Computed values

We ran r2SCAN on r2SCAN+rVV10 geometries on a free-standing (111) film of 6 cation layers cut from polar orthorhombic (Pca21) Hf0.5Zr0.5O2 (polar axis c, Hf and Zr in alternate planes, with 1 × (OH⁻ added on the positive face and H⁺ added on the negative face), doped with 2 Gd for Hf and 1 O vacancy per 45 Å² cell, dopants in the middle layers) (remark: not checked against measurements; the doped film is only metastable) and found that its solution energy (taking up bixbyite Gd2O3 and giving off monoclinic HfO2) is 0.239 eV per Gd.